| Crystal | Space group | Theory | Remark | Result |
|---|---|---|---|---|
| HgHI | P1 | HSE06+D3(BJ) | doubtful | electron effective mass m* 0.40 m_e |
| In2Si2Te3S3 | Cm | DFT-LDA | - | calculated VBM–CBM gap 0.59 eV |